Task: estimate the r²SCAN on HSE06 geometries result for a Si–Ga defect pair (SiAl–GaAl) in corundum (Al₂O₃) (charge 0, spin 1/2, about C3 symmetry, nucleus: Al with 6 O at 1.83 to 2.00 Å, 3.77 Å from the atom with the most spin, mean of 3 alike) (remark: this charge is never the stable one; the isotropic part lacks core polarization).
Answer: isotropic component of the aluminum-27 hyperfine interaction 7.38 MHz and ²⁷Al anisotropic hyperfine constant b (A∥ = a + 2b) 0.33 MHz

Task: estimate the DD-PBE0 on HSE06 geometries result for a vacancy–Sc defect pair (VAl–ScAl) in w-AlN (charge -2, spin 1/2, about C1 symmetry, nucleus: Al with 4 N at 1.86 to 1.89 Å, 1.89 Å from the atom with the most spin) (remark: the isotropic part lacks core polarization).
Answer: isotropic component of the aluminum-27 hyperfine interaction -25.5 MHz and ²⁷Al anisotropic hyperfine constant b (A∥ = a + 2b) 1.28 MHz